DFT results

Calculations on the reaction MoO₂F₂(g) + SiHCl₃(g) → MoO₂(SiCl₃)F(g) + HF(g) with transition-state theory with Eckart tunneling on ωB97M-V//ωB97X-D3(BJ) (remark: not checked against measurements) yield a log10 P_rxn (per collision, T = 100 °C, high-pressure limit) of -31.1, a log10 P_rxn (per collision, T = 200 °C, high-pressure limit) of -25.6, a log10 P_rxn (per collision, T = 300 °C, high-pressure limit) of -22.1 and a log10 P_rxn (per collision, T = 400 °C, high-pressure limit) of -19.5.